Computed values

Calculations on Pt substituting for Co in Ba2CoO4 (Pnma) (1 in 4) with DFT (r2SCAN) (remark: not the ground state; doubtful: the moment doesn't fit the electron count, so bands are partly filled on this k-mesh) yield a M_tot per cell of 15.5 μ_B and a largest local spin magnetic moment μ_spin of 2.907 μ_B.